Simulation summary

Within r2SCAN meta-GGA, L21 Cu2MnSn (100) is found to have a γ_surf of 0.92 J/m2. Within r2SCAN meta-GGA, LiCdGe (011) (#14) is found to have a workfunction of 3.24 eV. Within r2SCAN meta-GGA, Ti5Mn7 (10-13) (#164) is found to have a γ_surf of 2.11 J/m2. Within r2SCAN meta-GGA, GdB2O4(OH) (P21/c) is found to have a largest site-resolved magnetic moment of 6.85 Bohr magnetons, a Js of 0.00 T and an energy by which FM order is favored over the best competing order of -2 meV per magnetic atom.